First-principles data

- In grain boundary diffusion along the Σ9 (221)[1-10] symmetric tilt boundary in fcc Cu: DFT (PBEsol) (remark: the same calculation in r2SCAN missed its lab check; may depend on the cell's width) [11-4] diffusion activation energy, migration plus any defect formation 1.32 eV, change in diffusion activation energy from bulk to boundary (direction of lowest activation energy) -0.92 eV, difference between grain-boundary and bulk activation energies plus segregation energy (lowest-barrier direction) -1.40 eV
- lattice diffusion of F in fcc Al: DFT (r2SCAN) (remark: this method missed its lab check) sum of migration energy and any defect formation energy 0.86 eV
- grain boundary diffusion of O in bcc Mo along the Σ5(310)[001] symmetric tilt boundary: DFT (PBEsol) (remark: the same calculation in r2SCAN missed its lab check) [001] diffusion activation energy, migration plus any defect formation 0.87 eV, [1-30] diffusion activation energy, migration plus any defect formation 0.88 eV
- diffusion of copper along a Σ7 (321)[-111] symmetrical tilt grain boundary in face-centered cubic gold: DFT (r2SCAN) (remark: this method missed its lab check) [-111] diffusion activation energy, migration plus any defect formation 0.77 eV, [1-45] diffusion activation energy, migration plus any defect formation 0.83 eV
- Ta diffusion in bulk hcp Ru: DFT (PBEsol) (remark: the same calculation in r2SCAN missed its lab check) sum of migration energy and any defect formation energy 5.36 eV
- C diffusion in bulk fcc Ag: DFT (PBEsol) (remark: the same calculation in r2SCAN missed its lab check) sum of migration energy and any defect formation energy 0.94 eV
- H diffusion within the Σ5 symmetric tilt grain boundary with (210) boundary plane and [001] tilt axis in fcc Rh: DFT (PBEsol) (remark: the same calculation in r2SCAN missed its lab check) [001] diffusion activation energy, migration plus any defect formation 0.40 eV, [1-20] diffusion activation energy, migration plus any defect formation 0.50 eV, change in diffusion activation energy from bulk to boundary (direction of lowest activation energy) -0.09 eV, difference between grain-boundary and bulk activation energies plus segregation energy (lowest-barrier direction) -0.56 eV